r²SCAN gives ZrO₂ + 6.25 at.% Y + 3.12 at.% Mo (cation basis), orthorhombic Pbca, antipolar (0 GPa, Zr₂₉Y₂MoO₆₄ quasirandom supercell, single configuration) (remark: not checked against measurements) a calculated band gap (counting any defect levels) of 2.3 eV.
HSE06 on r²SCAN+rVV10 geometries gives w-AlN:Y with Y at 8.33% of cation sites ((0001) film, biaxial strain ε = +2%, one Al₄₄Y₄N₄₈ quasirandom cell, lowest-lying unconstrained +P to −P path found, 48 f.u.) a calculated band gap (at the transition state) of 4.5 eV.